Computed values

formula; case; method; nearest-neighbour Mg–P distance, charge state -1 [Å]; Mg displacement from the ideal lattice site, charge state -1 [Å]
indium phosphide; magnesium substituting for indium (Mg(In)); DD-RSH-CAM; 2.50; 0.05